Calculated properties

fcc Cu bicrystal with substitutional S at its Σ5 (210)[001] symmetric tilt boundary, S boundary coverage Γ = 1/(0.14 nm²), extension normal to the boundary at 0 K with the in-plane lattice clamped, bicrystal with 30 sites, least width 3.6 Å and 12 Å between adjacent boundaries by RPBE (remark: not checked against measurements; less sure, as a step didn't converge; the boundary with S gave way in part first, so it may depend much on the loading steps) => relative difference in ideal tensile strength (segregated minus clean boundary) -32.9 %